crystal, case, method, remark, result
reaction AlH2(acac)* → AlH(acac)* + H* on Ru(0001), acac: acetylacetonate, rev-vdW-DF2, this method puts whole depositions too far uphill, energy of reaction with all species adsorbed separately -0.02 eV
amorphous Si3N4 with 4.3 NH2 and 4.3 NH per nm², "etch step (*N)2SiF2 + H2O(g) → (*N)SiF2(OH) + *NH (H2O breaking the Si-N back bond; once the site has reacted with 1 HF), at the Si that starts bonded to F at 1.59, F at 1.60, N at 1.72 and N at 1.73 Å, whose 1.72 Å bond breaks, 1.16 nm² cell", RPBE//r2SCAN+rVV10, "not checked against measurements; its edge-sharing tetrahedra may be unusually reactive; one patch of a glass that a learned potential made; one site of one small amorphous model; the surface is metastable, as it has a lower form", ΔE (separated reactants → product) 0.06 eV
"loss of one H atom from adsorbed CH3CCH2 to the Cu(111) surface, leaving CH2CCH2* and H*", -, rev-vdW-DF2, not checked against measurements, energy of reaction with all species adsorbed separately 0.46 eV
H-elimination step cyclo[C(CH2CH3)CH2CH2CH2CH]* → cyclo[C(CH2CH3)CH2CH2CHCH]* + H* on a CoAl(110) slab with Al/Co termination, -, rev-vdW-DF2, not checked against measurements, energy of reaction with all species adsorbed separately -0.46 eV
surface reaction RuCl2(CO)3(ads) + SiI3(ads) → RuCl(CO)3(ads) + SiClI3(ads) on the Ru/Si-terminated (110) surface of CsCl-type RuSi, -, RPBE//rev-vdW-DF2, this method puts whole depositions too far uphill, energy of reaction with all species adsorbed separately 0.72 eV
Si(110) surface with each topmost Si atom bonded to one H atom, "etch step (*Si)(*SiH)2SiH + F2(g) → (*SiH)2SiHF + *SiF (F2 breaking the Si-Si back bond), in-plane cell area of 1.25 nm²", r2SCAN+rVV10, not checked against measurements, ΔE (separated reactants → product) -7.20 eV
the reaction CCHCHCC* → CHCC* + CHC* on Mo(111), -, optB88-vdW//rev-vdW-DF2, not checked against measurements, energy of reaction with all species adsorbed separately -0.25 eV
dissociation of adsorbed CF3CCHC(CF2)O into CF2CCHC(CF2)O* and F* on Al-terminated θ-CuAl2(001), -, rev-vdW-DF2, not checked against measurements, energy of reaction with all species adsorbed separately -1.28 eV
surface reaction Al(N(CH3)2)Cl2(ads) → Al(N(CH3)2)Cl(ads) + Cl(ads) on IrAl(110) with Al/Ir termination, -, optB88-vdW//rev-vdW-DF2, this method puts whole depositions too far uphill, energy of reaction with all species adsorbed separately 0.05 eV
dissociation step H2* → 2H* on the Si-terminated t-MoSi2(112) surface, -, r2SCAN+rVV10//rev-vdW-DF2, not checked against measurements, energy of reaction with all species adsorbed separately -1.19 eV
"loss of one H atom from adsorbed SiH(CH3)2 to the Ir(111) surface, leaving Si(CH3)2* and H*", -, RPBE//rev-vdW-DF2, not checked against measurements, energy of reaction with all species adsorbed separately -1.03 eV
the reaction CH2NH* → CHNH* + H* on Si-terminated PtSi(011) (axes b < a < c), -, RPBE//rev-vdW-DF2, not checked against measurements, energy of reaction with all species adsorbed separately 0.49 eV
decomposition of adsorbed SiCl3I to adsorbed SiCl2I and adsorbed Cl on silicon-terminated HfSi(210) (indexed with b < c < a), -, optB88-vdW//rev-vdW-DF2, not checked against measurements; an adsorbate has partly split, energy of reaction with all species adsorbed separately -1.08 eV
wurtzite CoO(0001) with 5.7 bridging OH per nm² (a model of cobalt's native oxide), "reaction [C5H7O2]* + MoCl5 → Cl* + [C5H7O2]MoCl4* at a full inhibitor layer of acetylacetone (enol) (bound by Hacac + OH* → C5H7O2* + H2O; 2.8 per nm²), 1.40 nm² cell", r2SCAN+rVV10, not checked against measurements, energy of the adsorbed products relative to the separated reactants -2.12 eV
reaction Ta(CH3NCH2)(N(CH3)2)4* → Ta(N(CH3)2)4* + CH3NCH2* on Al-terminated Al3Ta(110), -, rev-vdW-DF2, this method puts whole depositions too far uphill, energy of reaction with all species adsorbed separately -0.94 eV
reaction CH2* + O* → CH* + OH* on the W(110) surface, -, r2SCAN+rVV10//rev-vdW-DF2, not checked against measurements, energy of reaction with all species adsorbed separately 0.33 eV
OH-terminated amorphous SiO2 (4.1 OH nm⁻²), "reaction [C5H9O2]* + HfCp(NMe2)3 → NMe2* + [C5H9O2]Hf(C5H5)(NMe2)2 (HfCp(NMe2)3 = (cyclopentadienyl)tris(dimethylamido)hafnium) at a full inhibitor layer of pivalic acid (bound by tBuCOOH + OH* → C5H9O2* + H2O; 2.8 per nm²), less one molecule per cell,, supercell area of 1.45 nm²", rev-vdW-DF2//r2SCAN+rVV10, not checked against measurements; one patch of a glass that a learned potential made; the slab has a lower form, energy of the adsorbed products relative to the separated reactants -1.44 eV; overall energy change of reaction from isolated reactants to isolated products -0.55 eV
elementary step CH3CCH* → CH2CCH* + H* at the N/Ti-terminated (100) surface of TiN, -, rev-vdW-DF2, not checked against measurements, energy of reaction with all species adsorbed separately 0.16 eV
scission of SiCl3F* into SiCl3* and F* on Si-terminated MnP-type RhSi(011) (cell axes ordered b < a < c), -, optB88-vdW//rev-vdW-DF2, not checked against measurements, energy of reaction with all species adsorbed separately -1.10 eV
reaction Al(N(CH3)2)2* → Al(N(CH3)2)* + N(CH3)2* on Al-terminated γ-TiAl(110), -, RPBE//rev-vdW-DF2, this method puts whole depositions too far uphill, energy of reaction with all species adsorbed separately 0.68 eV
the reaction SiHF3* → SiF3* + H* on Si/Ti-terminated Ti5Si3(0001), -, r2SCAN+rVV10//rev-vdW-DF2, "not checked against measurements; run without spin, with rev-vdW-DF2's change with spin added; the program warned about an electronic state", energy of reaction with all species adsorbed separately -1.05 eV
CHCHC(a) → CHC(a) + CH(a) on iodine-precovered rhodium (111) at 4.0 I nm⁻², A = 1.01 nm², RPBE//rev-vdW-DF2, not checked against measurements, energy of reaction with all species adsorbed separately 0.30 eV
"fluorinated α-Al2O3(0001), with 15.3 bridging F per nm²", "etch step *AlF3 + HCl(g) → *AlF3-Cl + H (on 1 O) (HCl splitting its H-Cl bond), cell area 1.37 nm²", RPBE//r2SCAN+rVV10, not checked against measurements; a surface atom is also pulled from its site; the reacting atom has left the lattice, ΔE_rxn (separated reactants → product) 0.52 eV
SrTiO3 in non-crystalline form, "reaction Ti-O + H2O → Ti-OH + H-O of one molecule with one Ti-O bond, for one 1.78 Å bond taken as typical, with O (coordinated to 1 Ti and 3 Sr, at 99°, 108° and 133° to the bond) displaced from the attacked Ti (4-fold coordinated by O)", rev-vdW-DF2 on r2SCAN+rVV10 geometries, the same calculation in r2SCAN+rVV10 missed its lab check on reaction energies; a learned potential made the glass; other bonds change too; the search is unsure in glasses with a metal; the attacked bond doesn't fully break, "net reaction energy E_rxn (reference: molecule in vacuum and empty glass matrix, negative values favorable) 0.08 eV"
the reaction chain-C6* → CCCC* + C2* on Al/Rh-terminated RhAl(110), chain-C6: a chain of bare carbon atoms, RPBE//rev-vdW-DF2, not checked against measurements, energy of reaction with all species adsorbed separately 0.39 eV
reaction of adsorbed ScCp2Cl with adsorbed AlH3 to give adsorbed ScCp2 and adsorbed AlH3Cl on the Al/Sc-terminated (111) surface of Al3Sc, -, rev-vdW-DF2, this method puts whole depositions too far uphill, energy of reaction with all species adsorbed separately 0.40 eV
"Mo(NH3)F_ads → MoF_ads + NH3_ads on Mo2N(001) (β phase, Mo/N surface termination)", -, RPBE//rev-vdW-DF2, this method puts whole depositions too far uphill; the program warned about an electronic state, energy of reaction with all species adsorbed separately -0.42 eV
the reaction TaCl5* + Si* → TaCl4* + SiCl* on Si-terminated TaSi2(10-12), -, RPBE//rev-vdW-DF2, this method puts whole depositions too far uphill, energy of reaction with all species adsorbed separately -0.43 eV
the reaction CHNH2* → CNH2* + H* on Al-terminated RuAl(100), -, optB88-vdW//rev-vdW-DF2, not checked against measurements, energy of reaction with all species adsorbed separately 0.48 eV
"otherwise clean Si(001)-2×1, with its top layer of Ge", "reaction SiCl3* → SiCl2* + Cl* (decomposition of an adsorbed fragment; the group's Cl moves to a surface Ge atom that is two bonds from its site, and its Si atom bonds to a surface Ge atom that is two bonds from its site) at the two atoms of one dimer (Ge-SiCl3 and Ge-Cl), 2.36 nm² cell", RPBE//r2SCAN+rVV10, "not checked against measurements; a state with two lone dangling bonds may have a lower, spin-polarized form", reaction energy 0.56 eV
decomposition of adsorbed CH3NCH2 to adsorbed CH3NCH and adsorbed H on silicon-terminated TiSi(210) (indexed with b < c < a), -, rev-vdW-DF2, not checked against measurements, energy of reaction with all species adsorbed separately 0.25 eV
HfO2 in non-crystalline form, "reaction Hf-O + HBr → Hf-Br + H-O of one molecule with one Hf-O bond, for one 1.92 Å Hf–O bond chosen for its low-energy transition state, attacked Hf coordinated by 7 O, leaving O by 2 Hf, Hf–O–Hf angle 113°", r2SCAN+rVV10, this method missed its lab check on reaction energies; a learned potential made the glass; other bonds change too; the search is unsure in glasses with a metal; the molecule falls apart with no barrier; the attacked bond doesn't fully break, "net reaction energy E_rxn (reference: molecule in vacuum and empty glass matrix, negative values favorable) -0.22 eV"